DFT results

Task: estimate the r2SCAN-D4//ωB97X-D3(BJ) result for gaseous Mo(MeCp)(CO) (name: carbonyl(methylcyclopentadienyl)molybdenum) (remark: a ground state's spin is unsure).
Answer: electronic energy of the sextet relative to the doublet 0.04 eV and change in electronic energy from doublet to quartet 0.30 eV

Q: What does ωB97M-V//ωB97X-D3(BJ) give for gaseous MoCpBr⁻ (doublet, anion of: bromo(cyclopentadienyl)molybdenum)?
A: The electronic energy of the sextet relative to the doublet is 0.27 eV.

Task: estimate the ωB97M-V//ωB97X-D3(BJ) result for gaseous MnBr(CO)5⁺ (doublet, cation of: bromopentacarbonylmanganese) (remark: a ground state's spin is unsure).
Answer: electronic energy of the sextet relative to the doublet 0.06 eV